DD-PBE0 on HSE06 geometries run on monoclinic hafnium oxide, complex of a vacancy on the O sublattice and a Ba dopant on a Hf site, charge -3, spin 1/2, on the O site with 3 Hf at a mean 2.08 Å, about C1 symmetry, nucleus: Hf with 7 O at 2.05 to 2.24 Å, 3.49 Å from the atom with the most spin (remark: hardly checked against measurements for such a metal; the orbital term is left out, and may be large; the isotropic part lacks core polarization) finished: isotropic ¹⁷⁷Hf hyperfine coupling a = 12.3 MHz, axial ¹⁷⁷Hf hyperfine coupling b (A∥ = a + 2b) = 0.54 MHz